Q: What does r2SCAN+rVV10 give for initially bare tetragonal SrTiO3(001), TiO2-ended, after adsorbing 0.8 HF per nm² (1.21 nm² cell) (remark: from a provisional projection)?
A: The mean H-O ICOHP for added hydrogen bonded to 1 O is -9.45 eV and the ICOBI-derived mean bond order of H–O bonds formed by added H having 1 O in the first coordination shell is 0.78.

Task: estimate the r2SCAN+rVV10 result for a restructured amorphous SiO2 surface bearing free OH groups following uptake of 0.7 HF per nm² (1.45 nm² cell) (remark: a rebuilt layer, which a real surface needn't reach; from a provisional projection; one patch of a glass that a learned potential made).
Answer: mean H-O ICOHP for added hydrogen bonded to 1 O -9.37 eV and ICOBI-derived mean bond order of H–O bonds formed by added H having 1 O in the first coordination shell 0.76